Calculated properties

HSE06-D3(BJ)//r2SCAN+rVV10 predicts that the reaction N-H* + N-Ti(NH2)3* → (N)2Ti(NH2)2* + NH3 (condensation; following N-H* + TiCl4 → N-TiCl3* + HCl and then N-TiCl3* + NH3 → N-TiCl2(NH2)* + HCl and then N-TiCl2(NH2)* + NH3 → N-TiCl(NH2)2* + HCl and then N-TiCl(NH2)2* + NH3 → N-Ti(NH2)3* + HCl; the grafted Ti is bonded to one NH and one NH2 of the surface) on NH2/H-terminated AlN(10-10) (one NH2 per surface Al, one H per surface N) (computational cell spanning 0.93 nm^2) (remark: not checked against measurements) has an activation energy of 0.39 eV and a reverse activation energy relative to the adsorbed products of 0.49 eV.

r2SCAN+rVV10 predicts that the etch step (*Ge)2SiF2 + F(g) → (*Ge)SiF3 + *Ge• (F• breaking the Si-Ge back bond, from the Si side; once the site has reacted with 1 F2; Ge in place of three of the site's Si neighbours) on mono-F-terminated Si(100)-(2×1) (one F bonded to each dimer atom) (in-plane supercell area: 1.18 nm2) (remark: this method missed its lab check on barriers; no saddle was found; semilocal DFT tends to lower or remove radicals' barriers; the path was followed in a higher electronic state) has an activation barrier from the start of the path of 0.00 eV.

r2SCAN+rVV10 predicts that the reaction Si-N + HBr → Si-Br + H-N of one molecule with one Si-N bond in vitreous Hf2Si2O5N2 (at one 1.75 Å bond picked for a low transition state and as typical, with the attacked Si bonded to 2 O and 2 N, and the leaving N to 3 Si at angles of 110° and 120° to the bond) (remark: barely checked against measurements; a learned potential made the glass; other bonds change too; probably about 0.2 eV too low, to judge by coupled cluster on molecules; the search is unsure in glasses with a metal; includes the molecule's move from another atom, where it may react more easily; the attacked bond doesn't fully break; a higher saddle may lie on the way) has an activation energy E_a from the lowest-energy pre-reaction state at the bond of 0.41 eV.

r2SCAN+rVV10 gives the etch step Cl2(g) → Cl (on a further H) + Cl (on the site's own Ge and its neighbour Ge), with the surface's Ge-Ge (the named bond) and Ge-Ge and Ge-H parted, which frees HCl (the first reaction of Cl2 near the Ge-Ge back bond of (*Ge)(*GeH)GeCl2; once the site has reacted with 1 HCl) on Ge(110) terminated with one H per outermost Ge atom (in-plane supercell area: 1.36 nm2) (remark: this method missed its lab check on barriers; a lower path may exist; another bond may react more easily) an E_a from the adsorbed state of 0.31 eV, a transition state energy with respect to the separated reactants of 0.01 eV, an activation energy of the reverse reaction of 1.33 eV and an overall barrier height, max(E_j − E_i) for state j after state i of 0.31 eV.

r2SCAN+rVV10 gives the reaction N-H* + SiMe4 → N-SiMe3* + CH4 (first ligand exchange) on β-Si3N4(0001) with 6.0 NH2 and 6.0 NH per nm² (1.50 nm² cell) (remark: this method missed its lab check on barriers) an activation energy E_a measured from the adsorbed state of 2.35 eV, a TS energy relative to isolated reactants of 1.91 eV, a reverse activation energy relative to the adsorbed products of 3.03 eV and an overall ΔE‡ including the desorption step (greatest rise from any state to any that follows it) of 2.35 eV.

rev-vdW-DF2//r2SCAN+rVV10 gives the reaction O-H* + TiCp(NMe2)3 → O-Ti(NMe2)3* + CpH (first ligand exchange) on anatase TiO2(001) ALD starting surface with 4.7 terminal hydroxyls (OH) per nm² (1.28 nm² simulation cell) (remark: r2SCAN+rVV10 missed its lab check on barriers; a barrierless path may exist; a lower path may exist; charge probably enters the slab's conduction band, so it's sensitive to the k-mesh and method) an E_a from the adsorbed state of 0.99 eV and an E_a,overall incl. desorption (largest energy increase from any state to a later one) of 0.99 eV.

RPBE//r2SCAN+rVV10 predicts that the reaction O-H* + GeCl4 + NMe3 → O-GeCl3* + NMe3·HCl (first ligand exchange) on OH-terminated α-cristobalite SiO2(101) with 4.9 OH nm⁻² as single silanols (computational cell spanning 1.63 nm^2) (remark: r2SCAN+rVV10 missed its lab check on barriers) has an activation energy E_a measured from the adsorbed state of 1.00 eV, a TS energy relative to isolated reactants of 0.99 eV, an E_a,rev, largest minimum-to-saddle rise of 1.29 eV and an overall ΔE‡ including the desorption step (greatest rise from any state to any that follows it) of 1.00 eV.

r2SCAN+rVV10 predicts that the reaction C(CH3)3* → H* + CH2C(CH3)2(g) (β-hydride elimination; the group's β H atom goes to a surface As atom that is two bonds from its site) at the two atoms of one dimer (As-C(CH3)3 and bare As) on otherwise clean AlAs(001)-c(4×4)β (the dimer is the middle one of its block, 1.28 nm² cell) (remark: not checked against measurements; a higher saddle may lie on the way; the saddle covers only part of the step) has an activation energy of 1.36 eV and a reverse activation energy from the adsorbed products of 0.38 eV.